Computed values

Q: What does r2SCAN give for Hg3 Se5 Te1 Zn3 (space group C2/m)?
A: The volume per atom is 23 Å^3/atom.

Q: What does QSGW give for Al1 B1 N2 (space group P-6m2)?
A: The calculated bandgap is 5.3 eV.